Computed values

We ran r2SCAN meta-GGA on a Zn atom (bonded to 4 O; to 5 O without the defect; 3.45 Å from the defect) at interstitial H (charge +1; as a hydroxyl; nearest metals Ga at 2.4 Å, Ga at 2.5 Å, Zn at 2.7 Å, Ga at 3.0 Å and Ga at 3.1 Å) in glassy InGaZnO<sub>4</sub> (remark: such values missed their lab check; a learned potential made the glass) and found that its ⁶⁷Zn quadrupolar coupling constant C_Q is 22.6 MHz and its quadrupole asymmetry parameter η is 0.33.

We ran r2SCAN with HSE06 band edges on H<sub>i</sub> in m-HfO<sub>2</sub> (chemical potentials referenced to the elemental phases) (remark: a lower state may be missing; not checked against measurements) and found that its defect formation energy at mid-gap is 0.32 eV and its most stable charge state with the Fermi level at midgap is 1 e.

When the reaction O-H* + Ta(NMe2)5 → O-Ta(NMe2)4* + HNMe2 (Ta(NMe2)5 = pentakis(dimethylamido)tantalum) on amorphous SiO2 with 4.1 OH per nm² (1.45 nm² cell) is calculated with r2SCAN+rVV10 (remark: one patch of a glass that a learned potential made; the slab has a lower form), the d<sub>TS</sub>(H–N) of the bond formed in the reaction is 1.36 Å, the d<sub>TS</sub>(Ta–O) of the bond formed in the reaction is 3.22 Å, the d<sub>TS</sub>(O–H) of the bond cleaved in the reaction is 1.13 Å, the d<sub>TS</sub>(Ta–N) of the bond cleaved in the reaction is 2.19 Å, the minimum possible magnitude of the transition state's imaginary frequency is 389 cm⁻¹ and the zero-point energy difference between the transition state and the separated reactants is -0.01 eV.

We ran r2SCAN meta-GGA on a perfect crystal of bcc Mo (minimal cell that admits no slip, under tension along the (111) plane normal at 0 K, no transverse strain or shear, positive stress means tension) and found that its normal stress at 18% elongation is 38.2 GPa, its normal stress at 21% elongation is 40.7 GPa, its normal stress at 24% elongation is 42.6 GPa, its normal stress at 27% elongation is 44.2 GPa, its normal stress at 30% elongation is 45.1 GPa and its normal stress at 33% elongation is 45.2 GPa.

When an O atom (bonded to 1 In and 3 Zn; 3.14 Å from the defect) at interstitial H (charge +1; as a hydroxyl; nearest metals In at 2.6 Å, In at 2.8 Å, Ga at 2.8 Å, In at 2.9 Å and Ga at 3.1 Å) in amorphous In-Ga-Zn oxide (In:Ga:Zn = 2:1:1) is calculated with r2SCAN meta-GGA (remark: not checked against measurements; a learned potential made the glass; without the cell's charged background, about 0.2 eV higher per unit of positive charge; with the core hole its sign may differ), the O 1s binding energy shift in the initial-state approximation, relative to the O mean in the pristine film is 0.24 eV and the initial-state O 1s core-level binding energy shift relative to the same atom in the defect-free structure is 0.04 eV.

When the reaction Al(CH3)2* → AlCH3* + CH3* (decomposition of an adsorbed fragment; the group's CH3 moves to a surface Si atom that is three or more bonds from its site, and its Al atom bonds to a surface Si atom that is two bonds from its site) at the two atoms of one dimer (Si-Al(CH3)2 and Si-CH3) on otherwise clean Si(001)-2×1 (2.36 nm² cell) is calculated with RPBE//r2SCAN+rVV10 (remark: not checked against measurements; the surface rearranged as it relaxed), the reaction energy to the product, at the best site found is -1.21 eV.

When the reaction dmpd* + O* → CH3C(CH)CHC(CH2)CH3* + OH* on Ru(10-15) (dmpd: 2,4-dimethylpentadienyl) is calculated with rev-vdW-DF2, the stretched C-H bond length in the TS geometry (bond breaking) is 1.55 Å, the d<sub>TS</sub>(H-O), forming bond is 1.25 Å, the imaginary frequency of the transition state (magnitude, rigid slab) is 1646 cm⁻¹, the total net Bader charge of the adsorbed species in the TS geometry is -1.09 e and the ZPE correction to the forward barrier is -0.14 eV.

When IrH(PF<sub>3</sub>)<sub>4</sub>(g) + 1/8 (CH<sub>3</sub>)<sub>3</sub>CNH<sub>2</sub>(g) → Ir(s) + 4 PF<sub>3</sub>(g) + 1/2 CH<sub>4</sub>(g) + 1/8 NH<sub>3</sub>(g) is calculated with RPBE//rev-vdW-DF2 (remark: this method missed its lab check, putting depositions too far uphill), the electronic energy change of the reaction, ΔE is 1.31 eV, the free energy of reaction, ΔG<sub>r</sub>, at 200 °C and a partial pressure of 1 bar for each gas is -1.56 eV, the free energy of reaction, ΔG<sub>r</sub>, at 300 °C and a partial pressure of 1 bar for each gas is -2.10 eV and the free energy of reaction, ΔG<sub>r</sub>, at 400 °C and a partial pressure of 1 bar for each gas is -2.64 eV.

When Os<sub>In</sub> in c-In<sub>2</sub>O<sub>3</sub> (global-minimum configuration found for each charge state) is calculated with r2SCAN meta-GGA (remark: not checked against measurements), the V<sub>rel</sub> (q = +1, E<sub>F</sub> = VBM) is -4.6 Å³ and the relaxation volume in charge state +1 with the Fermi level at the conduction band minimum is 0.8 Å³.

We ran HSE06 on r2SCAN geometries on a Ga atom (neighbours O at 1.87, 1.87, 1.89 and 1.92 Å; nearest metal Ga at 2.90 Å; 3.04 Å from the defect) at an O vacancy holding one H (charge 0; as H on metal; the missing O was bonded to 3 Ga; nearest metals Ga at 1.9 Å, Ga at 2.0 Å, Ga at 3.0 Å, Ga at 3.0 Å and Ga at 3.0 Å) in glassy Ga<sub>2</sub>O<sub>3</sub> (remark: not checked against measurements; a learned potential made the glass; this method's Ga and In couplings were 30 to 70% too small in two measured radicals; the isotropic part lacks core polarization; this form is never the stable one in HSE06) and found that its ⁶⁹Ga Fermi-contact hyperfine constant is 38.7 MHz, its principal value of A(⁶⁹Ga) with the smallest magnitude is 36.3 MHz, its intermediate-magnitude principal value of the ⁶⁹Ga hyperfine tensor is 37.1 MHz and its largest-magnitude principal component of the gallium-69 hyperfine interaction is 42.5 MHz.

We ran HSE06 on r2SCAN+rVV10 geometries on ZrO<sub>2</sub>, polar orthorhombic phase (Pca21) ((101) growth plane, +2% biaxial strain) (remark: not checked against measurements) and found that its theoretical E<sub>gap</sub> is 5.48 eV.